Simulation summary

HSE06 hybrid DFT predicts that a Se–In defect pair (Se_Si–In_Si) in Si-I (charge 0, spin 1/2, about C3v symmetry, nucleus: Si with 4 Si at 2.35 to 2.36 Å, 5.82 Å from the atom with the most spin, mean of 6 alike) (remark: probably depends on the cell's size; the isotropic part lacks core polarization) has a principal ²⁹Si hyperfine value (smallest in size) of -18.9 MHz, a principal ²⁹Si hyperfine value (middle in size) of -19.2 MHz and a principal ²⁹Si hyperfine value (largest in size) of -20.7 MHz.
r2SCAN+rVV10//rev-vdW-DF2 predicts that Si2H6* on Ni/Si-terminated NiSi(111) precovered with 8.6 CO/nm² (in-plane cell area 1.16 nm²) (remark: the same calculation in rev-vdW-DF2 missed its lab check on clean surfaces; the surface itself rearranges) has an adsorption energy (negative if bound) of -0.35 eV.